First-principles data

1. Bi4S3Te3 [R3m], +1% uniaxial strain along [1-100]: PBE+D3(BJ) lattice constant a 4.216 Å, lattice constant c 57.40 Å, density 7.459 g/cm³, mean distance to the nearest neighbour 2.954 Å, shortest distance from Te to its first shell of neighbours 3.019 Å, longest distance from Te to its first shell of neighbours 3.038 Å
2. ordered In0.25Sc0.25Al0.5N [P3m1], at 6 GPa: DFT (PBE) lattice constant a 3.293 Å, lattice constant c 10.62 Å, density 4.493 g/cm³, mean distance to the nearest neighbour 1.952 Å, shortest distance from In to its first shell of neighbours 2.080 Å, longest distance from In to its first shell of neighbours 2.166 Å
3. Sn3SeO6 [P-1], +0.8% biaxial strain in the (001) plane: rev-vdW-DF2 lattice constant a 5.661 Å, lattice constant b 7.292 Å, lattice constant c 8.180 Å, density 5.331 g/cm³, mean distance to the nearest neighbour 1.939 Å, shortest distance from Sn to its first shell of neighbours 2.166 Å
4. CaTmCo7 [R-3m]: DFT (PBE) lattice constant a 5.008 Å, lattice constant c 35.47 Å